Computed values

## MoSnO4 (molybdenum tin oxide) in Cmmm, #65, shear strain of +3.6% between the [010] and [100] directions
DFT (r2SCAN) results
net spin moment: 0.0 Bohr magnetons per atom

## RuCo2Cu intermetallic in Cm, #8, +1.5% biaxial strain parallel to (100)
DFT-PBE results
net spin moment: 1.0 Bohr magnetons per atom

## RbCuAlN2 (rubidium copper aluminum nitride) in P-4m2, #115, +1% biaxial strain parallel to (001)
AM05 results
net spin moment: 0.1 Bohr magnetons per atom

## MnP-type FeAs in Pnma, +2.4% biaxial strain in the (010) plane
WC results
net spin moment: 0.0 Bohr magnetons per atom